{"formula": "TaN", "sg": "P-62m", "case": "mode I cleavage on (11-20), ε polymorph, d = 1.58 Å between the separated planes, N outermost on one side, Ta on the other", "xc": "r2SCAN", "remark": "r2SCAN probably overstates the clean faces' magnetism", "cleavage stress σ at an opening of 1.05 Å (unrelaxed) [GPa]": 34.7, "cleavage stress σ at an opening of 1.4 Å (unrelaxed) [GPa]": 18.4, "cleavage stress σ at an opening of 1.9 Å (unrelaxed) [GPa]": 5.95, "cleavage stress σ at an opening of 2.6 Å (unrelaxed) [GPa]": 1.95, "cleavage stress σ at an opening of 3.6 Å (unrelaxed) [GPa]": 0.58}
{"formula": "AlN", "sg": "P6_3mc", "case": "cleavage along a (10-10) plane doped with Cd at Al sites, wurtzite-type, 1 Cd per 4 planar primitive cells (1.62 at./nm²), electrically neutral cell, fracture through the 1.79 Å gap between atomic planes, Al and N in the outermost layer of each face", "xc": "r2SCAN", "cleavage stress σ at an opening of 0.25 Å (unrelaxed) [GPa]": 35.5, "cleavage stress σ at an opening of 0.45 Å (unrelaxed) [GPa]": 41.2, "cleavage stress σ at an opening of 0.65 Å (unrelaxed) [GPa]": 38.9, "cleavage stress σ at an opening of 0.9 Å (unrelaxed) [GPa]": 32.0, "cleavage stress σ at an opening of 1.4 Å (unrelaxed) [GPa]": 17.7, "cleavage stress σ at an opening of 2.2 Å (unrelaxed) [GPa]": 5.63}
{"formula": "TiN", "sg": "Fm-3m", "case": "cleavage along a (100) plane doped with S at N sites, 1 S per 4 primitive 2D cells (2.79 nm⁻²), neutral cell, cleavage plane between layers 2.12 Å apart, both faces expose Ti and N", "xc": "r2SCAN", "cleavage stress σ at an opening of 0.25 Å (unrelaxed) [GPa]": 25.3, "cleavage stress σ at an opening of 0.37 Å (unrelaxed) [GPa]": 27.2, "cleavage stress σ at an opening of 0.45 Å (unrelaxed) [GPa]": 26.7, "cleavage stress σ at an opening of 0.65 Å (unrelaxed) [GPa]": 22.3, "cleavage stress σ at an opening of 0.9 Å (unrelaxed) [GPa]": 15.5, "cleavage stress σ at an opening of 1.4 Å (unrelaxed) [GPa]": 6.64}
{"formula": "Pb", "sg": "Fm-3m", "case": "mode I cleavage on (100), fracture between adjacent planes of atoms initially 2.50 Å apart", "xc": "r2SCAN", "cleavage stress σ at an opening of 1.05 Å (unrelaxed) [GPa]": 4.01, "cleavage stress σ at an opening of 1.4 Å (unrelaxed) [GPa]": 3.18, "cleavage stress σ at an opening of 1.9 Å (unrelaxed) [GPa]": 2.04, "cleavage stress σ at an opening of 2.6 Å (unrelaxed) [GPa]": 0.98, "cleavage stress σ at an opening of 3.6 Å (unrelaxed) [GPa]": 0.30}